Calculated properties

According to rev-vdW-DF2, Ir(Me-amd)(CO)2 adsorbed on Ir(111) precovered with 5.0 C2H5 per nm² (1.61 nm² cell, Me-amd: N,N'-dimethylacetamidinate) has a shortest bond from adsorbate Ir to surface Ir of 2.65 Å, a nearest surface Ir distance from adsorbate C of 1.93 Å, a largest Ir-N bond length inside the adsorbate of 2.11 Å, a largest C-N bond length inside the adsorbate of 1.45 Å, a C–C bond distance in the adsorbate of 1.49 Å and a largest Ir-C bond length inside the adsorbate of 2.05 Å.